Calculated properties

ordered CdTe0.6Se0.4 (R3m) by r2SCAN+D3 → calculated smallest direct gap 0.72 eV
Rb2AgVSe4 (Fddd) by GGA-PBE → calculated energy gap 0.76 eV